Calculated properties

Within r2SCAN+rVV10, initially bare Co(0001), after adsorbing 19.0 H per nm² (0.63 nm² cell) (remark: from a provisional projection) is found to have a mean H-Co ICOHP (added H bonded to 3 Co, in an hcp hollow) of -1.40 eV and a mean H-Co bond order ICOBI (added H bonded to 3 Co, in an hcp hollow) of 0.19.